Q: What does LAK with a full core hole on r²SCAN geometries give for an O atom (neighbours Ga at 1.83 Å (which has 4 O), In at 2.09 Å (5 O), In at 2.19 Å (5 O)) in amorphous InGaZnO4 with a low mass density of 5.53 g cm⁻³ (defect-free, melt-quenched sample 5, broadened by 1 eV, energy scale aligned to the experimental peak of ZnO) (remark: such values missed their lab check; a learned potential made the glass)?
A: The oxygen K-edge photoabsorption onset (defined by σ reaching 0.25 Mb) is 531.66 eV, the O K-edge XAS centroid (528–548 eV) is 538.40 eV, the O K-edge XAS peak position (1st of 3 peaks) is 533.4 eV, the energy of the 2nd of 3 maxima in the oxygen K-edge X-ray absorption spectrum is 537.2 eV and the O K-edge XANES peak position (peak 3 of 3) is 545.2 eV.

Task: estimate the LAK with a full core hole on r²SCAN geometries result for an O atom (neighbours Ga at 1.85 Å (which has 4 O), Ga at 1.88 Å (4 O), Zn at 1.96 Å (5 O), In at 2.52 Å (6 O)) in amorphous oxide with a metal composition of In:Ga:Zn = 3:2:1 (defect-free, melt-quenched sample 3, broadened by 1 eV, energy scale aligned to the experimental peak of ZnO) (remark: such values missed their lab check; a learned potential made the glass).
Answer: oxygen K-edge photoabsorption onset (defined by σ reaching 0.25 Mb) 532.55 eV, O K-edge XAS centroid (528–548 eV) 538.84 eV, O K-edge XAS peak position (1st of 3 peaks) 535.8 eV, energy of the 2nd of 3 maxima in the oxygen K-edge X-ray absorption spectrum 538.6 eV and O K-edge XANES peak position (peak 3 of 3) 540.2 eV

Task: estimate the r²SCAN with half a core hole result for an O atom (neighbours Ga at 1.89 Å (which has 4 O), Ga at 1.89 Å (4 O), In at 2.27 Å (5 O), In at 2.47 Å (6 O)) in amorphous ternary oxide containing indium and gallium in a mole ratio of 2 to 1 (defect-free, melt-quenched sample 1, broadened by 1 eV, energy scale aligned to the experimental peak of ZnO) (remark: such values missed their lab check; a learned potential made the glass).
Answer: oxygen K-edge photoabsorption onset (defined by σ reaching 0.25 Mb) 532.83 eV, O K-edge XAS centroid (528–548 eV) 538.50 eV, O K-edge XAS peak position (1st of 3 peaks) 534.8 eV, energy of the 2nd of 3 maxima in the oxygen K-edge X-ray absorption spectrum 536.7 eV and O K-edge XANES peak position (peak 3 of 3) 544.3 eV

Q: What does r²SCAN with a full core hole give for an O atom (neighbours Zn at 1.91 Å (which has 4 O), Zn at 1.96 Å (3 O), Zn at 2.00 Å (4 O), Zn at 2.14 Å (4 O); 2.91 Å from the defect) at an O vacancy (charge +2; the missing O was bonded to 3 Zn; nearest metals Zn at 1.8 Å, Zn at 1.9 Å, Ga at 3.0 Å, Ga at 3.1 Å and Ga at 3.2 Å) in amorphous ternary oxide containing gallium and zinc in a mole ratio of 1 to 2 (broadening of 1 eV, energy axis shifted so the ZnO peak matches experiment) (remark: such values missed their lab check; a learned potential made the glass; includes a lasting rearrangement of the glass)?
A: The oxygen K-edge photoabsorption onset (defined by σ reaching 0.25 Mb) is 531.99 eV, the O K-edge XAS centroid (528–548 eV) is 538.66 eV, the O K-edge XAS peak position (1st of 5 peaks) is 534.3 eV, the energy of the 2nd of 5 maxima in the oxygen K-edge X-ray absorption spectrum is 538.1 eV, the O K-edge XANES peak position (peak 3 of 5) is 542.0 eV and the X-ray absorption peak energy Ep (O K edge, 4th of 5 peaks) is 544.7 eV.

Q: What does r²SCAN with half a core hole give for an O atom (neighbours Zn at 1.91 Å (which has 4 O), Zn at 1.92 Å (4 O), Zn at 1.99 Å (5 O), Zn at 2.05 Å (4 O)) in amorphous ternary oxide containing gallium and zinc in a mole ratio of 1 to 5 (defect-free, melt-quenched sample 6, broadened by 1 eV, energy scale aligned to the experimental peak of ZnO) (remark: such values missed their lab check; a learned potential made the glass)?
A: The oxygen K-edge photoabsorption onset (defined by σ reaching 0.25 Mb) is 531.89 eV, the O K-edge XAS centroid (528–548 eV) is 539.27 eV, the O K-edge XAS peak position (1st of 3 peaks) is 534.5 eV, the energy of the 2nd of 3 maxima in the oxygen K-edge X-ray absorption spectrum is 540.4 eV and the O K-edge XANES peak position (peak 3 of 3) is 547.1 eV.

Task: estimate the r²SCAN with a full core hole result for an O atom (neighbours Ga at 1.82 Å (which has 4 O), Zn at 1.95 Å (4 O), Ga at 2.01 Å (4 O); 2.88 Å from the defect) at an O vacancy (charge 0; the missing O was bonded to 3 Ga; nearest metals Ga at 1.5 Å, Ga at 1.5 Å, Ga at 2.0 Å, Ga at 3.2 Å and Zn at 3.3 Å) in amorphous ternary oxide containing gallium and zinc in a mole ratio of 5 to 1 (broadening of 1 eV, energy axis shifted so the ZnO peak matches experiment) (remark: such values missed their lab check; a learned potential made the glass).
Answer: oxygen K-edge photoabsorption onset (defined by σ reaching 0.25 Mb) 531.78 eV, O K-edge XAS centroid (528–548 eV) 538.26 eV, O K-edge XAS peak position (1st of 2 peaks) 535.2 eV and energy of the 2nd of 2 maxima in the oxygen K-edge X-ray absorption spectrum 539.0 eV

Task: estimate the LAK with a full core hole on r²SCAN geometries result for an O atom (neighbours Zn at 2.08 Å (which has 4 O), In at 2.18 Å (5 O), In at 2.20 Å (6 O), In at 2.35 Å (6 O)) in amorphous ternary oxide containing indium and zinc in a mole ratio of 5 to 1 (defect-free, melt-quenched sample 2, broadened by 1 eV, energy scale aligned to the experimental peak of ZnO) (remark: such values missed their lab check; a learned potential made the glass).
Answer: oxygen K-edge photoabsorption onset (defined by σ reaching 0.25 Mb) 531.04 eV, O K-edge XAS centroid (528–548 eV) 538.19 eV, O K-edge XAS peak position (1st of 2 peaks) 533.0 eV and energy of the 2nd of 2 maxima in the oxygen K-edge X-ray absorption spectrum 537.7 eV

Q: What does r²SCAN with half a core hole give for an O atom (neighbours Zn at 1.93 Å (which has 4 O), In at 2.05 Å (5 O), In at 2.13 Å (6 O); 3.23 Å from the defect) at an O vacancy (charge +2; the missing O was bonded to 3 Zn; nearest metals Zn at 2.1 Å, Zn at 2.2 Å, Zn at 2.8 Å, Zn at 2.8 Å and Zn at 3.2 Å) in amorphous ternary oxide containing indium and zinc in a mole ratio of 1 to 2 (broadening of 1 eV, energy axis shifted so the ZnO peak matches experiment) (remark: such values missed their lab check; a learned potential made the glass)?
A: The oxygen K-edge photoabsorption onset (defined by σ reaching 0.25 Mb) is 531.04 eV, the O K-edge XAS centroid (528–548 eV) is 538.69 eV, the O K-edge XAS peak position (1st of 4 peaks) is 532.8 eV, the energy of the 2nd of 4 maxima in the oxygen K-edge X-ray absorption spectrum is 535.8 eV, the O K-edge XANES peak position (peak 3 of 4) is 538.7 eV and the X-ray absorption peak energy Ep (O K edge, 4th of 4 peaks) is 542.9 eV.

Task: estimate the r²SCAN with a full core hole result for an O atom (neighbours Ga at 1.84 Å (which has 4 O), Ga at 1.86 Å (4 O), Zn at 1.98 Å (4 O)) in amorphous ternary oxide containing gallium and zinc in a mole ratio of 1 to 1 (defect-free, melt-quenched sample 7, broadened by 1 eV, energy scale aligned to the experimental peak of ZnO) (remark: such values missed their lab check; a learned potential made the glass).
Answer: oxygen K-edge photoabsorption onset (defined by σ reaching 0.25 Mb) 532.89 eV, O K-edge XAS centroid (528–548 eV) 538.70 eV, O K-edge XAS peak position (1st of 2 peaks) 534.6 eV and energy of the 2nd of 2 maxima in the oxygen K-edge X-ray absorption spectrum 536.8 eV

Q: What does LAK with a full core hole on r²SCAN geometries give for an O atom (neighbours Ga at 1.89 Å (which has 5 O), Ga at 1.94 Å (6 O), In at 2.10 Å (6 O)) in amorphous oxide with a metal composition of In:Ga:Zn = 1:4:1 (defect-free, melt-quenched sample 4, broadened by 1 eV, energy scale aligned to the experimental peak of ZnO) (remark: such values missed their lab check; a learned potential made the glass)?
A: The oxygen K-edge photoabsorption onset (defined by σ reaching 0.25 Mb) is 532.16 eV, the O K-edge XAS centroid (528–548 eV) is 538.79 eV, the O K-edge XAS peak position (1st of 3 peaks) is 533.9 eV, the energy of the 2nd of 3 maxima in the oxygen K-edge X-ray absorption spectrum is 539.6 eV and the O K-edge XANES peak position (peak 3 of 3) is 541.8 eV.

Task: estimate the r²SCAN with a full core hole result for an O atom (neighbours Ga at 1.90 Å (which has 5 O), Ga at 1.98 Å (4 O), In at 2.11 Å (5 O), Zn at 2.20 Å (5 O); 2.47 Å from the defect) at an O vacancy (charge 0; the missing O was bonded to 2 In and 2 Ga; nearest metals Ga at 1.6 Å, In at 1.8 Å, In at 2.5 Å, Ga at 2.8 Å and Zn at 2.9 Å) in amorphous In-Ga-Zn oxide (In:Ga:Zn = 2:3:1) (1 eV broadening, energy scale calibrated to ZnO's measured peak) (remark: such values missed their lab check; a learned potential made the glass).
Answer: oxygen K-edge photoabsorption onset (defined by σ reaching 0.25 Mb) 532.00 eV, O K-edge XAS centroid (528–548 eV) 538.48 eV, O K-edge XAS peak position (1st of 4 peaks) 535.1 eV, energy of the 2nd of 4 maxima in the oxygen K-edge X-ray absorption spectrum 537.2 eV, O K-edge XANES peak position (peak 3 of 4) 539.5 eV and X-ray absorption peak energy Ep (O K edge, 4th of 4 peaks) 545.5 eV